First-principles data

We ran r2SCAN on Mg11Pd4Au9 [Cmmm] and found that its nearest-neighbour Mg–Pd distance is 2.65 Å, its nearest-neighbour Pd–Au distance is 2.72 Å and its nearest-neighbour Mg–Au distance is 2.78 Å.
We ran r2SCAN+rVV10 on C$_{16}$H$_{24}$N$_2$NiO$_{10}$S$_2$ [P$\bar{1}$] and found that its nearest-neighbour Ni–O distance is 2.03 Å.
When Ag$_7$Cu$_2$ [I4/mmm] is calculated with r2SCAN, the plasma frequency ω$_p$ is 8.66 eV, the Fermi-surface rms average of v$_F$ is 13.2 ×10⁵ m/s, the resistivity–mean free path product (ρλ) is 8.84 ×10⁻¹⁶ Ω m², the lowest plasma frequency ω$_p$ is 8.59 eV, the largest principal value of ω$_p$ is 8.82 eV and the resistivity–mean free path product along the best axis is 8.73 ×10⁻¹⁶ Ω m².
When AlAuSm [Pnma] is calculated with r2SCAN, the density of states at the Fermi level with spin-orbit coupling is 0.59 per eV per atom.